First-principles data

Crystal & Space group & System & Theory & Remark & Result \\
\hline
LaYRu2Zn & Cm, no. 8 & - & DFT (r2SCAN) & - & density of states within about 0.4 eV of the Fermi level 0.726 states/eV per atom \\
LaAl3Ge2 & P63/mmc & Si substituting for Al (7-fold site), 1 in 18 & DFT (r2SCAN) & - & density of states within about 0.4 eV of the Fermi level 0.409 states/eV per atom \\
Sr2In2Al & C2/m, no. 12 & - & SOGGA11 & - & density of states within about 0.4 eV of the Fermi level 0.477 states/eV per atom \\
Ca2HfTaN4 & P2/m, no. 10 & P_N defect (next to 3 Ca, 2 Hf and 1 Ta), 1 in 16 & DFT (PBEsol) & - & density of states within about 0.4 eV of the Fermi level 0.205 states/eV per atom \\
Co8Pt & I4/mmm, no. 139 & - & HSEsol & doubtful: the cells may be in different spin or electronic states, so their differences needn't come from the stated change & density of states within about 0.4 eV of the Fermi level 0.424 states/eV per atom; spin polarisation near the Fermi level -61.29 %; largest spin moment on one atom 2.072 μB \\
RhPtAg & P2/m, no. 10 & - & DFT (r2SCAN) & - & density of states within about 0.4 eV of the Fermi level 1.185 states/eV per atom \\
Ta2Mo3 & I4/mmm, no. 139 & neutral V_Mo defect (14-fold site), 25-atom cell & DFT (r2SCAN) & - & density of states within about 0.4 eV of the Fermi level 0.677 states/eV per atom \\
WOBr2I2 & C2/m & Se substituting for Br, 1 in 10 & rVV10 & - & density of states within about 0.4 eV of the Fermi level 0.372 states/eV per atom \\
AcIrCoO6 & P312, no. 149 & neutral Ac_i defect, 27-atom cell & DFT (PBEsol) & doubtful: the average over energy may be far from the value at the Fermi level itself, and can even change the other way & density of states within about 0.4 eV of the Fermi level 0.540 states/eV per atom \\
LaCo2Pt3 & Cmmm, no. 65 & - & r2SCAN+rVV10 & - & density of states within about 0.4 eV of the Fermi level 0.570 states/eV per atom; spin polarisation near the Fermi level -48.41 %; largest spin moment on one atom 2.085 μB \\
hcp Ag & P63/mmc & - & r2SCAN+rVV10 & - & density of states within about 0.4 eV of the Fermi level 0.267 states/eV per atom \\
Nb3Mo3CoCu & R3 & Li substituting for Cu, 1 in 4 & DFT (r2SCAN) & - & density of states within about 0.4 eV of the Fermi level 0.904 states/eV per atom; spin polarisation near the Fermi level 13.56 %; net spin moment of the cell 7.161 μB; largest spin moment on one atom 1.520 μB \\
ZrCo3B2 & R-3m, no. 166 & - & DFT (PBEsol) & - & density of states within about 0.4 eV of the Fermi level 0.560 states/eV per atom \\
Ti3Rh6Sn2Ge & Immm, no. 71 & - & hybrid DFT (HSE06) & - & density of states within about 0.4 eV of the Fermi level 0.264 states/eV per atom; energy of mixing from TiRh2Sn and TiRh2Ge in the I4/mmm structure 5.486 meV/atom \\
Sc2Ni5Cu5 & Pmmm, no. 47 & neutral V_Sc defect (next to 10 Cu and 8 Ni), 24-atom cell & hybrid DFT (HSE06) & - & density of states within about 0.4 eV of the Fermi level 0.374 states/eV per atom \\
ZrMo3S6Te2 & P3m1 & neutral Mo-on-Te antisite (site 1 of 2), 36-atom cell & DFT-LDA & - & density of states within about 0.4 eV of the Fermi level 0.386 states/eV per atom \\
Cu2GeTe3 (copper germanium telluride) & Cm, no. 8 & Pt_Cu defect, 1 in 10 & SG4 & - & density of states within about 0.4 eV of the Fermi level 0.291 states/eV per atom \\
Mg2BiO4 & I4_1/amd, no. 141 & neutral C_i defect, 28-atom cell & r2SCAN+SOC & - & density of states within about 0.4 eV of the Fermi level 0.000 states/eV per atom \\
Nb5Ga2Sb & I4/mcm, no. 140 & neutral C_i defect, 32-atom cell & DFT (PBEsol) & - & density of states within about 0.4 eV of the Fermi level 0.397 states/eV per atom \\
Ru2Cl5I & Amm2, no. 38 & neutral V_Cl defect (site 1 of 3), 32-atom cell & DFT-LDA & - & density of states within about 0.4 eV of the Fermi level 0.786 states/eV per atom \\
TiV3O8 & P1 & - & r2SCAN-L & - & density of states within about 0.4 eV of the Fermi level 0.301 states/eV per atom; spin polarisation near the Fermi level 97.49 %; largest spin moment on one atom 1.202 μB \\
Ga4NAs3 & Amm2, no. 38 & neutral Li_i defect, 32-atom cell & HSE12s & - & density of states within about 0.4 eV of the Fermi level 0.076 states/eV per atom \\
MgAg6Al & P-6m2, no. 187 & neutral N_i defect, 24-atom cell & DFT (r2SCAN) & - & density of states within about 0.4 eV of the Fermi level 0.264 states/eV per atom \\
ZrAgIn2 & P4/mmm, no. 123 & Ta_Zr defect, 1 in 8 & DFT (PBEsol) & - & density of states within about 0.4 eV of the Fermi level 0.379 states/eV per atom \\